DFT results

Crystal & Space group & Case & Functional & Remark & Result & expt. \\
\hline
6R-calcium disilicide & R-3m & - & SevenNet-0 (machine-learned potential) & - & formation energy -0.39 eV per atom & formation enthalpy = -151 kJ/mol \\
zinc-blende CdTe & F-43m & -0.75% biaxial strain in the (001) plane & r2SCAN & - & energy relative to the unstrained cell 0.620 meV/atom; mean in-plane stress, positive in tension -0.303 GPa & - \\
ZnGa2Se4 & Fmm2 & - & PET-OMat-S (machine-learned potential) & - & volume 24.9 Å³ per atom & - \\
HfGe$_2$N$_4$ & Pm & - & MACE-MPA-0 (machine-learned potential) & - & volume 13.9 Å³ per atom & - \\
zinc blende Si$_{0.5}$Ge$_{0.5}$ & - & - & GFN1-xTB (tight binding) & - & volume 23.1 Å³ per atom & - \\
SnNbBa$_2$O$_6$ & P4/mmm & -0.75% biaxial strain in the (001) plane & PBE & doubtful & density of states within about 0.2 eV of the Fermi level 0.256 states/eV per atom & - \\
Ta3W2Pt5 & P4/mmm & - & MACE-MPA-0 (machine-learned potential) & - & volume 16.0 Å³ per atom & - \\
NiPd$_5$Te$_6$ & P-3m1 & - & LDA & - & density of states within about 0.4 eV of the Fermi level 0.533 states/eV per atom & - \\
Ge$_2$N$_2$O & Cmc2$_1$ & -2% biaxial strain in the (010) plane & PBE & doubtful & hole mass (harmonic mean over directions) 1.428 m_e & - \\
Cd$_6$Se$_5$Te & Cm & +1.6% biaxial strain in the (100) plane, other dimensions held & bond-order (force field) & - & energy relative to the unstrained cell 4.824 meV/atom; mean in-plane stress, positive in tension 1.650 GPa & - \\
Al$_2$GaAs$_3$ & Imm2 & +3% biaxial strain in the (001) plane & HSE06@PBE & - & computed smallest direct gap 1.688 eV & - \\
In2Ga2SeTe3 & Fmm2 & +4.5% uniaxial strain along [010], other dimensions held & SevenNet-l3i5 (machine-learned potential) & - & energy relative to the unstrained cell 5.866 meV/atom; uniaxial stress, positive in tension 1.270 GPa & - \\